Calculated properties

Within HSE06, a Ga-for-Si substitution (site 2 of 3) in Ni₂NbTiSi₄ (No. 99) (substituted fraction x = 1/16) is found to have a N(E) within ~0.4 eV of E_F of 0.471 states/eV per atom.
Within r2SCAN, the (100) surface of V5Ge (Cmmm) (6.2 Å film) is found to have a surface energy of 2.59 J m⁻².
Pt₂Pd₄Mg₂B (No. 139) was studied in r2SCAN, where its heat of formation equals -0.66 eV/atom.
Within HSE06, a Hf-for-Nb substitution (6-fold site) in Nb₃Si₂ (No. 127) (substituted fraction x = 1/18) is found to have a N(E) within ~0.4 eV of E_F of 0.428 states/eV per atom.
A neutral Sb monovacancy (next to 1 Se and 5 Te) in a sheet of Sb₆SeTe₈ (30-atom simulation cell) was studied in LDA, where its E_vac − E_F equals 4.93 eV.
Within PBEsol+D3(BJ), Te substituting for S in a sheet of InBiS (1 in 12) is found to have an E_vac − E_VBM of 4.78 eV.
Within DD-r2SCANH, Ca₄O₃F₂ (No. 12) is found to have a calculated maximum gap around the Fermi energy of 7.522 eV and a calculated electronic gap between occupied and empty levels of 7.522 eV.
Ag substituting for Zn in LiNbO3-type ZnTiO3 (R3c) (7.14% Ag) was studied in r2SCAN, where its net spin magnetisation per cell equals 1 μB and its largest atomic spin magnetic moment equals 0.419 μB.
Within r2SCAN, Mo₄Nb₃Ti (No. 47) is found to have a cell parameter a of 3.208 Å, a cell parameter along the b axis of 4.527 Å and a c-axis length of 9.048 Å.
Within mBEEF, ordered Mg₀.₇₅Hg₀.₂₅Se (No. 215) is found to have an average volume per atom of 26.9 Å³/atom.
Within r2SCAN+rVV10, neutral antisite Co on the B sublattice (site 1 of 2) in Co₄ScMgB₄ (No. 123) (40-atom simulation cell) is found to have a N(E) within ~0.4 eV of E_F of 0.482 states/eV per atom.
Neutral antisite Ni on the Ag sublattice in Cu₄AgNi₃ (No. 25) (32-atom host supercell, chemical potentials taken from the elemental phases) was studied in PBEsol, where its formation energy E_f equals -0.32 eV.
An atomically thin sheet of ScSe₂ was studied in HSE06, where its E_vac − E_VBM equals 6.71 eV.
P substituting for Te (site 1 of 4) in Cd4ZnSTe4 (R3m) (1 in 16) was studied in PBEsol (remark: doubtful), where its net spin magnetisation per cell equals 0.486 μB and its largest atomic spin magnetic moment equals 0.055 μB.
Within HSE06, Lu₂AgLiTe₄ (No. 10) is found to have an average volume per atom of 28.0 Å³/atom.
Within HISS, Sb₃Te₂Se₂ (No. 12) is found to have a calculated band-gap energy of 0.00 eV.